Calculated properties

Calculations on Sb4ScBi3Se6Te6 (Pm, No. 6) with HSE06+D3 yield a calculated band gap of 0.80 eV.

Calculations on the (100) surface of PdAg3 intermetallic (Pmmn, No. 59) (film thickness 11.6 Å) with r2SCAN meta-GGA yield a calculated band gap of 0.00 eV.

Calculations on the (010) surface of AgCu3Au4Sn4 (C2/m) (19.6 Å film) with HISS yield a calculated band gap of 0.00 eV.

Calculations on silver copper indium sulfide (AgCuIn2S4) (I-42m, No. 121) with r2SCAN+D4 yield a calculated band gap of 0.33 eV.